{"formula": "Hf8Ni3Ge", "sg": "P422", "xc": "r2SCAN", "enthalpy of mixing ΔH_mix from the I4/mcm end members Hf2Ge and Hf2Ni [meV/atom]": 35.58}
{"formula": "Hf4NiGe", "sg": "I422", "xc": "MS-PBEl", "remark": "doubtful: it includes the strain energy of another functional's geometry", "enthalpy of mixing ΔH_mix from the I4/mcm end members Hf2Ge and Hf2Ni [meV/atom]": 52.80}